Computed values

[DFT-PBEsol] cluster of 2 ruthenium atoms on the (101) face of α-cristobalite SiO2 bearing 4.9 NH2 groups per square nanometer, not reacted with the substrate (remark: the same calculation in r2SCAN+rVV10 missed its lab check; the surface is metastable, as it has a lower form): energy of the heaped or upright form less the flat-lying form = 0.62 eV
[RPBE] cluster of 6 Au atoms on W(110), not reacted with the substrate (remark: the same calculation in r2SCAN+rVV10 missed its lab check; a larger cell may hold a lower, longer shape): energy of the heaped or upright form less the flat-lying form = 0.53 eV
[r2SCAN+rVV10] Au_3 on clean Si(100)-p(2×2) with buckled dimers, not reacted with the substrate (remark: this method missed its lab check; may include a change of the surface itself; rests on an intact structure that is metastable against reacting with the surface): energy of the heaped or upright form less the flat-lying form = 1.42 eV
[RPBE] a 6-atom Al cluster on Cu(100), unreacted with the surface (remark: the same calculation in r2SCAN+rVV10 missed its lab check; a larger cell may hold a lower, longer shape): energy of the heaped or upright form less the flat-lying form = 0.45 eV
[rev-vdW-DF2] a 6-atom Nb cluster on monolayer h-BN, unreacted with the surface (remark: the same calculation in r2SCAN+rVV10 missed its lab check): energy of the heaped or upright form less the flat-lying form = -1.30 eV
[HSE06+D3(BJ)//r2SCAN+rVV10] a 6-atom Ni cluster on bare β-Si3N4(0001), unreacted with the surface (remark: the same calculation in r2SCAN+rVV10 missed its lab check; the program warned about an electronic state; the surface is metastable, as it has a lower form): energy of the heaped or upright form less the flat-lying form = 0.84 eV
[DFT-PBEsol] a 4-atom Ru cluster on bare TiC(100), unreacted with the surface (remark: the same calculation in r2SCAN+rVV10 missed its lab check; a much lower form may have been missed; its magnetic state differs between methods): energy of the heaped or upright form less the flat-lying form = 2.91 eV
[DFT-PBEsol] 4-atom Mn cluster on the bare AlN(10-10) surface, not reacted with the substrate (remark: the same calculation in r2SCAN+rVV10 missed its lab check; its magnetic state differs between methods; the flat form isn't level): energy of the heaped or upright form less the flat-lying form = 0.77 eV
[RPBE] cluster of 6 W atoms on Rh(111), not reacted with the substrate (remark: the same calculation in r2SCAN+rVV10 missed its lab check; a larger cell may hold a lower, longer shape): energy of the heaped or upright form less the flat-lying form = 0.35 eV
[rev-vdW-DF2] Ru_6 cluster on the clean m-HfO2(-111) surface, not reacted with the substrate (remark: the same calculation in r2SCAN+rVV10 missed its lab check): energy of the heaped or upright form less the flat-lying form = -1.69 eV
[HSE06+D3(BJ)//r2SCAN+rVV10] a 4-atom Al cluster on bare GaN(10-10), unreacted with the surface (remark: the same calculation in r2SCAN+rVV10 missed its lab check; the program warned about an electronic state): energy of the heaped or upright form less the flat-lying form = 1.97 eV
[RPBE] 3-atom Ir cluster on the bare RuO2(110) surface, not reacted with the substrate (remark: the same calculation in r2SCAN+rVV10 missed its lab check; the slab's magnetism may be an artefact): energy of the heaped or upright form less the flat-lying form = 0.29 eV
[r2SCAN+rVV10] a 5-atom Cu cluster on Ru(0001), with a full layer of H in fcc hollows, unreacted with the surface (remark: this method missed its lab check): energy of the heaped or upright form less the flat-lying form = 0.12 eV
[HSE06+D3(BJ)//r2SCAN+rVV10] a 2-atom Au cluster on bare Ge(100), with buckled dimers (p(2×2)), unreacted with the surface (remark: the same calculation in r2SCAN+rVV10 missed its lab check; may include a change of the surface itself): energy of the heaped or upright form less the flat-lying form = 1.64 eV
[RPBE] 5-atom palladium nucleus on clean WC(0001) (W-terminated), not reacted with the substrate (remark: the same calculation in r2SCAN+rVV10 missed its lab check; a larger cell may hold a lower, longer shape): energy of the heaped or upright form less the flat-lying form = 1.71 eV
[RPBE] a 5-atom Mo cluster on bare ZrN(100), unreacted with the surface (remark: the same calculation in r2SCAN+rVV10 missed its lab check; the program warned about an electronic state): energy of the heaped or upright form less the flat-lying form = -0.70 eV
[rev-vdW-DF2] Pt_5 cluster on the clean wurtzite ZnO(10-10) surface, not reacted with the substrate (remark: the same calculation in r2SCAN+rVV10 missed its lab check; the flat form isn't level): energy of the heaped or upright form less the flat-lying form = -0.08 eV
[r2SCAN+rVV10] cluster of 3 Ir atoms on Mo(110), not reacted with the substrate (remark: this method missed its lab check): energy of the heaped or upright form less the flat-lying form = 3.30 eV
[r2SCAN+rVV10] 2-atom Rh cluster on θ-TaN(0001) terminated by one monolayer of NH in the next N positions, not reacted with the substrate (remark: this method missed its lab check; rests on an intact structure that is metastable against reacting with the surface; the program warned about an electronic state; the slab's magnetism may be an artefact; an idealized termination): energy of the heaped or upright form less the flat-lying form = 0.18 eV
[RPBE] a 3-atom Ru cluster on bare TiN(100), unreacted with the surface (remark: the same calculation in r2SCAN+rVV10 missed its lab check): energy of the heaped or upright form less the flat-lying form = 0.49 eV
[HSE06+D3(BJ)//r2SCAN+rVV10] Mo_2 cluster supported on a MoS2 monolayer, not reacted with the substrate (remark: the same calculation in r2SCAN+rVV10 missed its lab check; rests on an intact structure that is metastable against reacting with the surface): energy of the heaped or upright form less the flat-lying form = 0.24 eV
[DFT-PBEsol] cluster of 3 Re atoms on graphene, not reacted with the substrate (remark: the same calculation in r2SCAN+rVV10 missed its lab check; the flat form isn't level): energy of the heaped or upright form less the flat-lying form = -0.90 eV
[DFT-PBEsol] Zn_6 cluster supported on a WSe2 monolayer, not reacted with the substrate (remark: the same calculation in r2SCAN+rVV10 missed its lab check; a larger cell may hold a lower, longer shape): energy of the heaped or upright form less the flat-lying form = 0.24 eV
[r2SCAN+rVV10] cluster of 5 Pt atoms on Ir(111), not reacted with the substrate (remark: this method missed its lab check; a larger cell may hold a lower, longer shape): energy of the heaped or upright form less the flat-lying form = 0.89 eV
[DFT-PBEsol] Cu_4 cluster on uncovered β-Mo2N(001), not reacted with the substrate (remark: the same calculation in r2SCAN+rVV10 missed its lab check; the heaped form may be barely stable, or a saddle): energy of the heaped or upright form less the flat-lying form = 1.65 eV
[r2SCAN+rVV10] a 4-atom Cu cluster on monolayer WS2, unreacted with the surface (remark: this method missed its lab check): energy of the heaped or upright form less the flat-lying form = 0.08 eV
[r2SCAN+rVV10] Mo_4/TiO2(110) (rutile, clean surface), not reacted with the substrate (remark: this method missed its lab check; depends on the slab's thickness): energy of the heaped or upright form less the flat-lying form = 0.54 eV
[HSE06+D3(BJ)//r2SCAN+rVV10] a 2-atom Mo cluster on monolayer MoTe2, unreacted with the surface (remark: the same calculation in r2SCAN+rVV10 missed its lab check; rests on an intact structure that is metastable against reacting with the surface): energy of the heaped or upright form less the flat-lying form = 0.19 eV
[r2SCAN+rVV10] 6-atom Mo cluster on bare Si0.5Ge0.5(100), with buckled dimers (p(2×2)), not reacted with the substrate (remark: this method missed its lab check; may include a change of the surface itself; an atom lies within the surface; a larger cell may hold a lower, longer shape; rests on an intact structure that is metastable against reacting with the surface; the flat form isn't level): energy of the heaped or upright form less the flat-lying form = -1.54 eV
[r2SCAN+rVV10] Cu_5 on clean α-Al2O3(0001), not reacted with the substrate (remark: this method missed its lab check; the flat form isn't level): energy of the heaped or upright form less the flat-lying form = 0.35 eV
[r2SCAN+rVV10] Bi_5 on bare β-Mo2N-type tetragonal W2N(001), not reacted with the substrate (remark: this method missed its lab check; a much lower form may have been missed; the program warned about an electronic state; the slab's magnetism may be an artefact; the surface is metastable, as it has a lower form): energy of the heaped or upright form less the flat-lying form = 4.06 eV
[DFT-PBEsol] Mo_6/1T-HfS2 (monolayer), not reacted with the substrate (remark: the same calculation in r2SCAN+rVV10 missed its lab check; rests on an intact structure that is metastable against reacting with the surface; the flat form isn't level): energy of the heaped or upright form less the flat-lying form = -1.87 eV